Relaxed structures from a DFT study of these cases:
- a Si vacancy with added 2 H near the interface of amorphous SiO2 on amorphous InGaZnO4
- a Si vacancy near the interface of amorphous SiO2 on amorphous InGaZnO4

They can include metastable forms and reference structures, such as a clean host or a free molecule. Learned potentials proposed many of the starting structures, and made any amorphous part.

A periodic cell (Ga20H2In20O150Si34Zn20, charge +1, net moment 1 μB), relaxed in HSE06:
246
Lattice="11 0 0 0 11 0 0 0 26.3236" pbc="T T T"
Si 9.323 10.105 0.058
O 7.633 9.998 0.162
O 9.776 0.576 0.353
O 6.73 1.927 0.442
O 1.568 7.537 0.525
Zn 8.862 2.169 0.569
O 4.652 3.795 0.569
Zn 0.456 5.844 0.561
Ga 6.286 0.183 0.723
O 2.179 2.548 0.716
O 2.178 10.495 0.833
In 5.401 5.835 0.915
O 9.554 6.092 0.98
O 6.665 7.484 1.096
O 10.012 9.083 1.142
In 8.633 7.637 1.86
Ga 0.928 8.762 1.917
Zn 3.012 3.911 1.98
O 9.064 3.279 2.128
In 1.933 1.059 2.196
O 1.071 4.786 2.175
O 6.041 10.807 2.482
O 4.318 5.458 2.679
Zn 4.616 9.429 2.749
Ga 10.697 3.661 2.823
O 2.718 8.508 2.855
O 10.964 7.553 3.103
O 0.736 10.288 3.149
O 5.975 2.88 3.191
O 0.444 2.053 3.276
O 3.133 2.55 3.435
Zn 7.847 2.579 3.411
O 3.522 10.978 3.389
O 8.15 8.584 3.628
Ga 5.55 4.553 3.803
Zn 3.666 7.033 3.761
Zn 7.456 10.362 3.81
O 7.005 5.669 3.91
Zn 0.807 5.962 3.863
In 5.044 1.251 4.058
O 8.54 0.938 4.178
Ga 2.244 9.894 4.163
O 5.128 8.271 4.303
O 10.331 4.613 4.428
In 10.618 0.67 4.606
Zn 6.852 7.459 4.823
In 9.935 8.242 4.781
O 2.393 6.21 4.963
Ga 2.523 2.216 5.16
O 6.251 10.952 5.281
O 1.675 0.582 5.431
In 8.397 4.986 5.359
O 4.759 4.609 5.457
O 7.296 3.227 5.577
O 2.57 9.09 5.734
O 10.08 10.008 5.737
O 8.596 6.989 5.832
O 4.184 1.834 5.941
Zn 5.122 9.412 5.982
O 1.797 3.628 6.1
O 0.19 7.173 6.135
O 10.117 1.932 6.239
Zn 10.854 3.733 6.204
In 7.932 1.286 6.305
Ga 3.115 4.967 6.272
Ga 1.934 7.559 6.496
Ga 5.625 3.563 6.774
O 6.223 8.032 6.98
O 9.479 4.828 7.26
In 2.053 10.558 7.296
O 3.14 6.464 7.411
Ga 9.966 6.701 7.469
O 6.154 1.906 7.568
O 4.242 10.185 7.566
Ga 4.561 1.002 7.737
O 6.549 4.929 7.729
Zn 9.895 9.985 7.663
O 3.909 3.959 7.799
O 7.893 10.708 7.854
Zn 5.323 6.562 8.019
Ga 7.454 8.857 8.066
Zn 10.505 1.784 8.235
O 9.192 8.224 8.242
O 1.648 8.677 8.228
O 0.313 0.033 8.411
O 2.81 1.302 8.401
O 8.606 2.228 8.357
Ga 2.523 3.105 8.625
Ga 7.957 3.989 8.584
O 0.684 3.321 8.837
O 0.345 6.236 8.751
Ga 7.107 1.178 9.234
In 2.255 7.019 9.387
O 4.431 7.564 9.497
O 5.203 0.632 9.636
Ga 10.766 4.752 9.618
In 4.78 9.578 9.728
O 6.845 8.922 9.81
O 6.853 3.061 9.902
O 8.919 4.97 9.859
Zn 0.894 9.632 9.938
O 3.314 3.111 10.397
Zn 5.183 3.818 10.457
O 3.169 5.763 10.741
O 2.903 10.125 10.75
O 6.101 5.661 10.831
O 10.29 10.241 10.844
O 7.749 0.514 10.884
In 3.136 1.125 10.963
O 1.349 8.051 11.135
In 8.37 9.461 11.122
Ga 7.914 5.766 11.229
O 0.401 4.984 11.349
Ga 4.665 6.712 11.28
O 9.783 2.451 11.388
Zn 2.26 4.306 11.571
O 8.845 7.29 11.701
Ga 10.558 0.828 11.764
In 7.77 2.443 11.77
O 1.266 1.514 11.943
O 4.699 8.473 12.048
O 5.693 2.69 12.213
In 0.184 6.894 12.386
Zn 10.327 3.887 12.591
O 7.874 4.472 12.58
In 2.638 8.916 12.696
O 3.619 1.359 13.055
O 4.452 5.598 13.103
O 7.505 9.306 13.186
O 9.887 0.017 13.367
Ga 5.646 9.35 13.43
O 5.934 0.296 13.456
Si 5.142 1.733 13.457
O 2.298 4.172 13.518
O 2.158 6.871 13.486
In 6.094 4.424 13.697
O 10.179 5.58 13.692
Zn 8.546 7.688 13.708
O 10.393 8.388 13.67
O 1.357 10.153 13.751
Zn 7.895 0.132 13.931
In 1.8 2.056 13.949
O 8.201 2.04 14.026
Si 3.036 5.576 13.955
O 6.743 6.611 14.026
O 10.787 2.772 14.143
Si 10.821 9.882 14.111
O 5.835 7.433 14.449
O 4.071 9.386 14.465
O 5.355 2.77 14.673
Si 9.409 2.573 14.973
Si 9.794 5.428 15.242
O 8.955 4.064 15.509
O 3.399 5.59 15.538
O 8.848 6.743 15.56
O 10.371 10.06 15.676
O 2.192 1.778 15.877
O 0.117 5.457 16.135
Si 4.194 9.71 16.058
O 9.732 1.598 16.222
H 8.089 6.727 16.183
O 5.414 10.768 16.171
O 7.917 10.819 16.396
Si 9.532 0.047 16.628
O 2.881 10.346 16.724
O 4.74 8.411 16.84
Si 2.522 0.897 17.148
O 4.54 3.82 17.099
Si 3.551 5.083 17.065
Si 6.543 0.245 17.205
O 6.726 6.644 17.236
O 6.362 1.833 17.428
O 2.088 4.758 17.68
Si 0.599 5.389 17.661
H 7.092 6.014 17.865
Si 5.359 7.35 17.861
O 3.807 1.464 17.981
Si 4.996 2.547 17.971
O 4.248 6.197 18.018
O 1.292 0.882 18.194
O 0.613 6.912 18.215
O 9.926 10.764 18.152
O 10.548 4.517 18.523
O 6.486 10.504 18.635
Si 10.946 0.676 19.034
O 5.848 8.047 19.245
O 10.116 2.036 19.29
O 5.361 3.064 19.46
O 2.607 8.103 19.51
Si 1.183 7.347 19.654
Si 10.336 3.538 19.794
Si 5.901 9.582 19.825
O 4.361 9.916 20.197
O 0.187 8.355 20.429
O 0.281 10.982 20.435
O 3.123 3.95 20.492
O 1.399 6.006 20.509
O 0.649 3.521 20.712
Si 4.703 3.812 20.716
O 9.083 4.054 20.695
Si 3.346 8.805 20.774
O 5.266 5.328 20.853
Si 1.781 4.569 21.11
O 6.723 9.789 21.185
Si 0.627 9.668 21.289
O 4.078 7.649 21.647
O 2.207 9.553 21.634
Si 5.02 6.399 22.041
O 4.977 2.987 22.066
Si 8.816 3.946 22.29
O 6.484 6.944 22.386
O 7.549 3.003 22.565
O 1.899 4.776 22.696
O 10.864 9.736 22.686
Si 6.788 10.349 22.727
O 8.904 8.014 22.811
O 6.098 0.804 22.872
Si 6.124 2.398 23.031
O 10.166 3.432 23.002
O 8.528 5.4 22.983
O 8.377 10.586 22.994
Si 7.852 6.868 23.2
O 4.355 5.595 23.302
Si 9.45 9.447 23.365
O 6.16 9.33 23.784
Si 2.912 5.105 23.896
O 5.786 2.854 24.547
Si 10.573 3.482 24.573
O 2.373 6.392 24.731
O 0.743 2.402 24.826
O 2.972 3.74 24.777
O 7.58 6.915 24.803
O 9.675 9.424 24.953
O 2.987 0.965 25.107
O 2.833 9.133 25.078
O 10.894 4.974 25.157
O 9.138 3.219 25.317
Si 2.253 2.411 25.424
In 6.204 8.478 25.609
In 8.702 5.293 25.653
Si 2.763 7.625 25.712
Si 3.178 10.526 25.882
Si 5.956 3.233 26.11
O 4.316 7.323 26.179
O 6.874 4.579 26.311
O 4.789 10.35 26.304

A periodic cell (Ga20H2In20O150Si34Zn20), relaxed in HSE06:
246
Lattice="11 0 0 0 11 0 0 0 26.3236" pbc="T T T"
Si 9.325 10.099 0.049
O 7.635 9.99 0.149
O 9.77 0.572 0.347
O 6.729 1.921 0.423
O 1.567 7.532 0.52
Zn 8.856 2.163 0.587
O 4.656 3.79 0.553
Zn 0.456 5.836 0.563
Ga 6.289 0.178 0.713
O 2.188 2.544 0.709
O 2.186 10.498 0.824
In 5.404 5.825 0.912
O 9.552 6.086 0.968
O 6.664 7.476 1.095
O 10.011 9.075 1.13
In 8.635 7.629 1.857
Ga 0.931 8.749 1.923
Zn 3.003 3.91 1.983
O 9.044 3.278 2.136
In 1.936 1.056 2.193
O 1.064 4.778 2.17
O 6.048 10.796 2.469
O 4.311 5.449 2.668
Ga 10.685 3.655 2.819
O 2.719 8.503 2.848
Zn 4.624 9.42 2.753
O 10.957 7.542 3.095
O 0.741 10.281 3.137
O 0.424 2.038 3.243
O 5.964 2.872 3.167
O 3.121 2.541 3.423
Zn 7.841 2.588 3.447
O 3.531 10.97 3.379
O 8.151 8.579 3.618
Ga 5.544 4.541 3.796
Zn 3.663 7.026 3.761
Zn 7.46 10.356 3.804
O 6.996 5.66 3.901
Zn 0.796 5.952 3.876
In 5.05 1.243 4.053
O 8.545 0.925 4.175
Ga 2.247 9.896 4.16
O 5.128 8.261 4.3
O 10.321 4.609 4.417
In 10.624 0.667 4.602
Zn 6.849 7.451 4.826
In 9.932 8.234 4.78
O 2.39 6.208 4.953
Ga 2.537 2.216 5.163
O 6.249 10.936 5.268
O 1.689 0.579 5.413
O 4.747 4.603 5.444
In 8.384 4.981 5.364
O 7.301 3.204 5.535
O 2.564 9.083 5.725
O 10.105 9.999 5.73
O 8.588 6.985 5.814
O 4.205 1.85 5.928
Zn 5.124 9.401 5.991
O 1.79 3.635 6.063
O 0.189 7.155 6.122
O 10.127 1.925 6.232
Zn 10.853 3.73 6.2
In 7.941 1.279 6.305
Ga 3.105 4.968 6.27
Ga 1.926 7.562 6.505
Ga 5.59 3.537 6.765
O 6.231 8.018 6.976
O 9.486 4.823 7.232
In 2.062 10.555 7.295
O 3.139 6.465 7.403
Ga 9.979 6.685 7.472
O 6.156 1.891 7.55
O 4.238 10.171 7.559
O 6.547 4.911 7.686
Zn 9.907 9.975 7.661
Ga 4.571 0.977 7.758
O 3.894 3.955 7.79
O 7.904 10.696 7.835
Zn 5.324 6.556 8.032
Ga 7.458 8.848 8.067
Zn 10.507 1.784 8.243
O 9.2 8.214 8.217
O 1.638 8.671 8.217
O 8.604 2.225 8.334
O 0.318 0.033 8.399
O 2.814 1.305 8.357
Ga 7.936 3.98 8.583
Ga 2.53 3.091 8.651
O 0.356 6.219 8.741
O 0.688 3.321 8.836
Ga 7.11 1.168 9.226
In 2.261 7.024 9.392
O 4.43 7.56 9.496
O 5.219 0.611 9.625
Ga 10.759 4.747 9.626
O 8.91 4.993 9.811
O 6.867 8.915 9.81
In 4.802 9.561 9.804
O 6.841 3.048 9.878
Zn 0.91 9.652 9.956
O 3.308 3.095 10.412
Zn 5.187 3.811 10.5
O 3.17 5.739 10.715
O 6.108 5.656 10.806
O 2.902 10.156 10.768
O 10.31 10.271 10.847
O 7.755 0.506 10.863
In 3.148 1.139 11.067
O 1.357 8.057 11.126
In 8.394 9.46 11.14
Ga 7.921 5.799 11.209
Ga 4.662 6.685 11.31
O 9.783 2.463 11.35
O 0.363 4.996 11.361
Zn 2.224 4.319 11.569
O 8.903 7.3 11.643
Ga 10.565 0.859 11.778
In 7.766 2.425 11.756
O 1.27 1.549 11.979
O 4.692 8.476 12.012
O 5.704 2.699 12.196
In 0.145 6.926 12.373
O 7.957 4.455 12.509
Zn 10.188 3.953 12.589
In 2.643 8.92 12.717
O 3.623 1.454 13.128
O 4.441 5.626 13.072
O 7.521 9.327 13.14
O 9.87 0.048 13.361
O 5.908 0.324 13.517
Si 5.177 1.787 13.487
O 2.283 4.226 13.512
O 2.146 6.902 13.484
Ga 5.671 9.166 13.494
In 6.174 4.544 13.701
O 10.145 5.646 13.726
Zn 8.524 7.657 13.743
O 10.349 8.414 13.657
O 1.331 10.154 13.729
O 6.849 6.587 13.822
Zn 7.843 0.142 13.905
Si 3.041 5.617 13.945
O 8.187 2.054 14.002
In 1.777 2.163 13.972
O 10.744 2.818 14.113
Si 10.795 9.902 14.095
O 5.946 7.508 14.464
O 4.04 9.378 14.461
O 5.425 2.879 14.652
Si 9.38 2.599 14.958
Si 9.791 5.45 15.281
O 8.924 4.087 15.497
O 3.42 5.619 15.525
O 8.923 6.777 15.691
O 10.362 10.084 15.665
O 2.121 2.01 15.925
H 6.31 7.288 15.886
O 0.15 5.382 16.128
Si 4.066 9.75 16.05
O 9.704 1.617 16.205
O 5.386 10.674 16.221
H 8.173 6.783 16.325
O 7.899 10.818 16.391
Si 9.51 0.064 16.608
O 2.759 10.525 16.563
O 6.571 7.112 16.851
Si 3.593 5.094 17.046
O 4.32 8.479 16.996
Si 2.461 1.032 17.122
O 4.543 3.803 17.056
Si 6.524 0.216 17.206
O 6.333 1.806 17.396
O 2.136 4.789 17.694
Si 0.628 5.362 17.652
Si 5.288 7.45 17.783
Si 4.99 2.549 17.946
O 3.776 1.49 17.973
O 4.352 6.157 18.001
O 9.913 10.785 18.134
O 1.251 0.977 18.194
O 0.6 6.889 18.207
O 10.596 4.477 18.527
O 6.501 10.53 18.665
Si 10.918 0.695 19.028
O 5.854 8.053 19.19
O 10.062 2.027 19.343
O 5.356 3.059 19.439
O 2.6 8.061 19.516
Si 1.167 7.322 19.646
Si 10.338 3.533 19.809
Si 5.902 9.565 19.81
O 4.358 9.893 20.191
O 0.178 8.34 20.416
O 0.288 10.966 20.405
O 3.124 3.951 20.488
O 1.366 5.984 20.513
O 0.654 3.487 20.729
Si 4.707 3.807 20.695
O 9.104 4.089 20.712
Si 3.345 8.781 20.763
O 5.273 5.316 20.859
Si 1.778 4.553 21.107
O 6.712 9.755 21.184
Si 0.625 9.657 21.265
O 4.081 7.635 21.65
O 2.203 9.533 21.62
O 4.981 2.972 22.044
Si 5.025 6.387 22.039
Si 8.82 3.946 22.297
O 6.488 6.934 22.392
O 7.553 2.997 22.555
O 1.905 4.771 22.693
O 10.861 9.735 22.663
Si 6.782 10.333 22.716
O 8.912 8.002 22.81
O 6.102 0.794 22.857
Si 6.125 2.389 23.011
O 10.164 3.422 23.012
O 8.527 5.389 23.02
O 8.372 10.572 22.982
Si 7.853 6.865 23.206
O 4.362 5.588 23.307
Si 9.453 9.442 23.352
O 6.155 9.324 23.783
Si 2.917 5.1 23.892
O 5.786 2.846 24.529
Si 10.578 3.469 24.58
O 2.375 6.388 24.726
O 0.749 2.39 24.824
O 2.975 3.735 24.771
O 7.584 6.925 24.809
O 9.685 9.429 24.94
O 2.996 0.962 25.096
O 2.835 9.128 25.074
O 10.903 4.963 25.157
O 9.148 3.208 25.33
Si 2.261 2.405 25.419
In 8.705 5.286 25.64
In 6.201 8.474 25.609
Si 2.764 7.62 25.709
Si 3.184 10.523 25.875
Si 5.956 3.228 26.091
O 4.316 7.317 26.178
O 6.874 4.574 26.288
O 4.795 10.345 26.29

A periodic cell (Ga20H2In20O150Si34Zn20), relaxed in HSE06:
246
Lattice="11 0 0 0 11 0 0 0 26.3236" pbc="T T T"
Si 9.328 10.096 0.054
O 7.638 9.988 0.153
O 9.773 0.569 0.353
O 6.731 1.919 0.428
O 1.569 7.53 0.524
Zn 8.859 2.16 0.591
O 4.658 3.788 0.556
Zn 0.458 5.834 0.567
Ga 6.293 0.176 0.718
O 2.19 2.542 0.712
O 2.194 10.499 0.828
In 5.405 5.823 0.916
O 9.554 6.084 0.972
O 6.666 7.473 1.099
O 10.013 9.071 1.134
In 8.637 7.626 1.862
Ga 0.931 8.745 1.929
Zn 3.005 3.908 1.987
O 9.046 3.277 2.14
In 1.939 1.054 2.197
O 1.065 4.776 2.174
O 6.049 10.793 2.473
O 4.313 5.447 2.672
Ga 10.686 3.653 2.823
Zn 4.625 9.417 2.759
O 2.72 8.5 2.852
O 10.957 7.539 3.101
O 0.743 10.279 3.139
O 0.425 2.035 3.247
O 5.965 2.869 3.171
O 3.122 2.538 3.427
O 3.532 10.968 3.385
Zn 7.843 2.586 3.451
O 8.152 8.576 3.622
Ga 5.545 4.539 3.8
Zn 3.664 7.024 3.766
Zn 7.462 10.354 3.808
O 6.998 5.658 3.904
Zn 0.798 5.948 3.881
In 5.052 1.24 4.058
O 8.547 0.923 4.178
Ga 2.248 9.893 4.164
O 5.129 8.258 4.305
O 10.323 4.606 4.422
In 10.626 0.664 4.605
Zn 6.85 7.448 4.83
In 9.933 8.231 4.786
O 2.392 6.205 4.958
Ga 2.538 2.213 5.166
O 6.252 10.933 5.272
O 1.689 0.576 5.417
O 4.749 4.599 5.449
In 8.385 4.979 5.369
O 7.303 3.202 5.538
O 2.563 9.08 5.729
O 10.104 9.997 5.733
O 8.588 6.983 5.819
O 4.205 1.846 5.932
Zn 5.127 9.399 5.995
O 1.791 3.631 6.069
O 0.19 7.153 6.128
O 10.129 1.922 6.236
Zn 10.854 3.727 6.204
In 7.943 1.277 6.308
Ga 3.107 4.964 6.275
Ga 1.927 7.559 6.51
Ga 5.592 3.536 6.77
O 6.232 8.016 6.981
O 9.487 4.821 7.237
In 2.063 10.552 7.299
O 3.141 6.462 7.407
Ga 9.98 6.682 7.478
O 6.158 1.889 7.553
O 4.239 10.168 7.563
O 6.55 4.908 7.691
Zn 9.909 9.972 7.665
Ga 4.572 0.974 7.762
O 3.896 3.952 7.795
O 7.905 10.693 7.84
Zn 5.326 6.553 8.035
Ga 7.46 8.845 8.072
Zn 10.509 1.781 8.246
O 9.202 8.212 8.222
O 1.64 8.668 8.223
O 8.606 2.222 8.339
O 0.32 0.03 8.404
O 2.816 1.301 8.362
Ga 7.938 3.977 8.586
Ga 2.532 3.088 8.655
O 0.358 6.215 8.746
O 0.69 3.317 8.842
Ga 7.112 1.164 9.23
In 2.263 7.02 9.396
O 4.432 7.557 9.501
O 5.223 0.607 9.627
Ga 10.762 4.743 9.631
O 8.912 4.989 9.815
O 6.869 8.911 9.815
In 4.803 9.559 9.807
O 6.843 3.045 9.882
Zn 0.912 9.649 9.961
O 3.31 3.091 10.417
Zn 5.188 3.807 10.502
O 3.173 5.735 10.719
O 6.11 5.653 10.811
O 2.904 10.153 10.772
O 7.758 0.504 10.867
O 10.313 10.267 10.853
In 3.147 1.136 11.073
O 1.36 8.054 11.131
In 8.396 9.457 11.143
Ga 7.924 5.796 11.213
Ga 4.664 6.683 11.313
O 9.785 2.46 11.355
O 0.366 4.993 11.367
Zn 2.227 4.317 11.574
O 8.906 7.297 11.648
Ga 10.566 0.856 11.783
In 7.768 2.422 11.759
O 1.271 1.546 11.985
O 4.694 8.473 12.018
O 5.706 2.697 12.201
In 0.146 6.924 12.377
O 7.96 4.452 12.513
Zn 10.189 3.95 12.594
In 2.646 8.915 12.722
O 3.625 1.452 13.134
O 4.442 5.624 13.076
O 7.523 9.324 13.145
O 9.873 0.046 13.367
O 5.91 0.322 13.521
Si 5.179 1.786 13.492
O 2.286 4.223 13.517
O 2.148 6.899 13.491
Ga 5.674 9.162 13.499
In 6.175 4.542 13.702
O 10.146 5.644 13.731
Zn 8.526 7.654 13.748
O 10.351 8.411 13.663
O 1.334 10.15 13.733
O 6.852 6.583 13.826
Zn 7.846 0.14 13.908
O 8.19 2.051 14.007
In 1.779 2.161 13.978
Si 3.044 5.614 13.95
O 10.746 2.817 14.119
Si 10.798 9.899 14.101
O 5.948 7.504 14.468
O 4.043 9.374 14.467
O 5.426 2.878 14.656
Si 9.382 2.596 14.963
Si 9.792 5.447 15.286
O 8.926 4.085 15.502
O 3.424 5.615 15.53
O 8.923 6.774 15.696
O 10.366 10.081 15.671
O 2.123 2.007 15.931
H 6.314 7.286 15.89
O 0.152 5.379 16.132
Si 4.069 9.748 16.055
O 9.708 1.615 16.21
O 5.389 10.672 16.225
H 8.173 6.781 16.331
O 7.902 10.815 16.395
Si 9.513 0.061 16.613
O 2.762 10.523 16.567
O 6.575 7.112 16.855
O 4.323 8.477 17.002
Si 2.464 1.029 17.127
O 4.545 3.8 17.062
Si 3.596 5.091 17.051
Si 6.527 0.213 17.209
O 6.335 1.804 17.401
O 2.139 4.788 17.698
Si 0.63 5.36 17.656
Si 5.291 7.447 17.787
O 3.779 1.487 17.978
Si 4.993 2.545 17.951
O 4.356 6.154 18.005
O 9.916 10.782 18.139
O 1.254 0.974 18.198
O 0.602 6.887 18.211
O 10.599 4.475 18.531
O 6.504 10.525 18.667
Si 10.92 0.693 19.033
O 5.858 8.049 19.195
O 10.065 2.025 19.347
O 5.359 3.055 19.445
O 2.603 8.057 19.52
Si 1.17 7.32 19.649
Si 10.341 3.531 19.812
Si 5.906 9.561 19.814
O 4.362 9.889 20.194
O 0.18 8.339 20.419
O 0.291 10.964 20.411
O 3.127 3.95 20.491
O 1.366 5.982 20.517
O 0.657 3.485 20.733
Si 4.71 3.804 20.7
O 9.106 4.087 20.715
Si 3.348 8.777 20.767
O 5.277 5.312 20.864
Si 1.78 4.551 21.111
O 6.717 9.752 21.187
Si 0.628 9.655 21.269
O 2.206 9.531 21.622
O 4.083 7.632 21.654
O 4.981 2.969 22.049
Si 5.029 6.385 22.043
Si 8.822 3.945 22.3
O 6.491 6.932 22.395
O 7.554 2.997 22.558
O 1.908 4.769 22.697
O 10.865 9.732 22.668
Si 6.787 10.331 22.718
O 8.915 8 22.815
O 6.106 0.792 22.858
Si 6.127 2.387 23.015
O 10.166 3.419 23.015
O 8.53 5.387 23.024
O 8.376 10.57 22.985
Si 7.856 6.863 23.21
O 4.365 5.586 23.311
Si 9.457 9.44 23.357
O 6.16 9.322 23.786
Si 2.919 5.099 23.895
O 5.788 2.841 24.533
Si 10.579 3.467 24.583
O 2.377 6.386 24.73
O 0.752 2.388 24.827
O 2.977 3.733 24.775
O 7.586 6.922 24.813
O 9.689 9.428 24.945
O 2.999 0.961 25.099
O 2.837 9.126 25.078
O 10.905 4.961 25.161
O 9.15 3.205 25.334
Si 2.263 2.404 25.423
In 8.707 5.284 25.645
In 6.203 8.472 25.613
Si 2.765 7.619 25.713
Si 3.188 10.522 25.877
Si 5.958 3.225 26.095
O 4.317 7.316 26.182
O 6.875 4.572 26.29
O 4.8 10.343 26.29

A periodic cell (Ga20H2In20O150Si34Zn20, charge -2), relaxed in HSE06:
246
Lattice="11 0 0 0 11 0 0 0 26.3236" pbc="T T T"
O 4.39 7.327 0.021
Si 9.382 10.121 0.013
O 9.855 0.601 0.215
O 7.707 10.024 0.155
O 6.766 1.913 0.436
Zn 0.52 5.805 0.499
Zn 8.882 2.14 0.576
O 4.703 3.8 0.623
O 1.605 7.518 0.566
Ga 6.326 0.168 0.722
O 2.176 2.529 0.662
O 9.64 6.102 0.882
O 2.345 10.535 0.858
O 6.82 7.494 1.034
O 10.117 9.13 1.095
In 5.589 5.803 1.206
In 8.789 7.655 1.782
Zn 2.862 3.933 1.929
Ga 0.913 8.717 1.984
O 8.981 3.309 2.075
O 0.964 4.762 2.146
In 1.924 1.069 2.199
O 6.003 10.71 2.449
O 4.002 5.4 2.652
Ga 10.601 3.638 2.825
Zn 4.527 9.391 2.75
O 2.654 8.505 2.892
O 5.834 2.746 3.133
O 10.869 7.541 3.135
O 0.734 10.307 3.102
O 0.319 1.994 3.157
O 6.599 5.546 3.157
O 2.993 2.57 3.405
Zn 7.768 2.682 3.407
O 8.138 8.6 3.465
O 3.518 10.954 3.457
Ga 5.258 4.389 3.693
Zn 7.516 10.362 3.729
Zn 3.512 6.974 3.777
Zn 0.694 5.907 3.876
O 8.524 0.958 4.078
In 5.113 1.103 4.098
Zn 6.743 7.236 4.164
Ga 2.182 9.927 4.209
O 5.056 8.176 4.258
O 10.287 4.552 4.442
In 10.576 0.645 4.57
In 9.736 8.124 4.854
O 2.268 6.155 5.002
Ga 2.557 2.19 5.162
O 7.293 3.143 5.348
O 6.354 10.836 5.272
O 1.651 0.584 5.4
O 4.747 4.658 5.443
O 8.206 6.811 5.352
In 8.285 4.872 5.726
O 2.269 9.019 5.73
O 9.936 9.972 5.667
O 4.273 1.934 5.85
Zn 5.306 9.221 5.999
O 10.066 1.914 6.214
O 1.843 3.553 6.196
Zn 10.894 3.714 6.179
O 0.012 7.127 6.214
In 7.934 1.221 6.271
Ga 3.104 4.962 6.331
Ga 1.777 7.493 6.542
Ga 5.534 3.428 6.689
O 6.304 7.995 7.175
O 9.669 4.862 7.268
O 4.194 10.169 7.252
In 2.081 10.495 7.315
O 6.204 1.846 7.46
O 6.783 4.695 7.474
O 2.884 6.373 7.477
Zn 9.953 9.907 7.622
Ga 4.667 0.857 7.734
Ga 10.146 6.607 7.773
O 3.982 3.929 7.869
O 7.971 10.667 7.904
O 9.203 8.144 8.142
O 2.901 1.268 8.236
Zn 10.487 1.746 8.219
Zn 5.782 6.484 8.241
Ga 7.487 8.867 8.236
O 1.567 8.633 8.3
O 0.315 0.014 8.354
O 8.603 2.179 8.419
Ga 2.504 3.008 8.591
Ga 7.814 3.836 8.81
O 0.656 3.24 8.861
O 0.409 6.14 9.02
Ga 7.245 1.001 9.297
O 4.424 7.672 9.422
O 5.405 0.426 9.46
In 2.336 7.015 9.472
Ga 10.763 4.596 9.798
O 8.912 4.919 9.84
O 6.697 2.854 9.969
O 6.2 5.613 9.954
O 6.932 8.867 9.981
Zn 0.93 9.62 10.032
In 4.852 9.575 10.091
Zn 5 3.906 10.233
O 3.107 3.034 10.394
O 3.406 5.688 10.739
O 2.868 10.261 10.778
O 10.353 10.265 10.906
O 7.871 0.439 10.967
Ga 4.924 6.728 11.023
Ga 7.828 5.917 11.155
O 1.403 7.989 11.206
In 2.903 1.192 11.292
In 8.446 9.391 11.367
O 9.614 2.487 11.475
O 0.382 4.915 11.522
O 9.067 7.298 11.494
Zn 2.333 4.416 11.677
Ga 10.402 0.873 11.85
In 7.561 2.432 11.893
O 4.557 8.491 11.975
O 6.404 6.761 12.148
O 1.101 1.578 12.192
O 5.215 3.653 12.165
In 0.011 6.929 12.401
O 7.891 4.508 12.467
Zn 9.987 3.999 12.682
In 2.643 8.79 12.823
O 6.055 1.305 12.914
O 3.57 1.783 13.226
Si 5.037 2.513 13.335
O 7.297 9.332 13.308
O 9.784 0.004 13.402
O 4.336 6.193 13.534
Ga 5.741 8.138 13.46
O 2.355 4.362 13.629
In 6.158 5.1 13.685
O 1.873 6.967 13.719
O 10.182 8.42 13.734
O 1.292 10.045 13.728
Zn 7.446 0.201 13.844
O 10.001 5.687 13.867
In 1.683 2.367 14.091
Si 10.748 9.895 14.116
O 10.665 2.913 14.237
Si 2.917 5.803 14.188
O 8.169 1.967 14.25
Zn 8.464 7.758 14.266
O 4.291 9.044 14.476
O 5.434 3.377 14.627
O 6.727 6.984 14.644
Si 9.351 2.576 15.133
Si 9.834 5.385 15.431
O 8.922 4.067 15.706
O 10.428 10.086 15.716
O 3.177 5.716 15.796
O 2.091 1.928 15.989
Si 4.308 9.658 15.971
O 9.11 6.722 16.061
H 6.623 6.915 16.073
O 5.551 10.717 16.05
O 0.266 5.234 16.168
O 9.802 1.607 16.36
O 2.967 10.44 16.411
O 7.986 10.784 16.545
Si 9.586 0.04 16.688
H 8.365 6.661 16.695
Si 2.57 0.884 17.069
O 6.709 6.865 17.102
O 4.627 8.519 17.062
Si 6.568 0.233 17.195
O 4.511 3.827 17.173
Si 3.559 5.118 17.23
O 6.376 1.83 17.381
Si 0.651 5.322 17.718
O 3.871 1.397 17.91
O 2.143 4.748 17.947
Si 5.417 7.391 17.899
Si 5.016 2.525 17.956
O 4.348 6.201 18.142
O 1.431 0.685 18.203
O 0.598 6.872 18.215
O 10.017 10.699 18.206
O 10.569 4.494 18.583
O 6.397 10.546 18.648
Si 0.076 0.593 19.04
O 10.299 1.98 19.292
O 5.945 8.041 19.304
O 5.342 2.949 19.488
O 2.591 8.091 19.493
Si 1.17 7.331 19.642
Si 10.398 3.481 19.82
Si 5.911 9.58 19.84
O 4.367 9.857 20.252
O 0.18 8.345 20.42
O 1.402 6.025 20.547
O 0.407 10.957 20.477
O 3.158 3.97 20.558
Si 4.733 3.736 20.74
O 9.085 3.901 20.676
O 0.681 3.542 20.782
Si 3.364 8.717 20.774
O 5.374 5.216 20.887
Si 1.812 4.6 21.154
O 6.745 9.838 21.187
Si 0.675 9.618 21.31
O 4.093 7.525 21.593
O 2.237 9.422 21.691
Si 5.082 6.327 22.023
O 4.972 2.893 22.089
Si 8.82 3.883 22.269
O 6.524 6.937 22.344
O 7.54 2.975 22.593
O 1.942 4.839 22.736
O 10.899 9.71 22.697
Si 6.823 10.324 22.747
O 8.944 7.988 22.757
O 8.567 5.373 22.881
O 6.127 0.765 22.967
O 10.166 3.373 22.985
O 8.417 10.563 22.99
Si 6.125 2.364 23.081
Si 7.898 6.833 23.148
O 4.428 5.558 23.31
Si 9.476 9.408 23.349
O 6.227 9.259 23.774
Si 2.988 5.093 23.931
Si 10.613 3.448 24.544
O 5.787 2.851 24.577
O 0.794 2.37 24.748
O 3.033 3.694 24.75
O 7.64 6.865 24.745
O 2.5 6.355 24.828
O 9.69 9.359 24.934
O 3.027 0.935 25.053
O 10.957 4.943 25.092
O 2.903 9.091 25.124
O 9.192 3.198 25.313
Si 2.29 2.374 25.382
In 8.725 5.255 25.637
In 6.239 8.431 25.616
Si 2.86 7.601 25.819
Si 3.267 10.519 25.866
Si 5.977 3.242 26.144
O 4.89 10.355 26.195
O 6.913 4.57 26.302
